{"compound": "Ti_5 cluster adsorbed on a freestanding MoS₂ monolayer with a top-side S vacancy concentration of 1/16", "system": "most favorable adsorption geometry found, cluster unreacted with the surface", "method": "r2SCAN+rVV10", "remark": "this method missed its lab check; each separated part has a vacancy of its own; rests on an intact structure that is metastable against reacting with the surface; the flat form isn't level", "cluster binding energy per atom vs. separated adatoms on the surface (positive = bound) [eV]": -1.31, "energy required to detach a single atom from the cluster onto the bare surface as an isolated adatom [eV]": -1.47, "energy cost of dividing into two surface-bound clusters with 3 and 2 atoms [eV]": -0.52}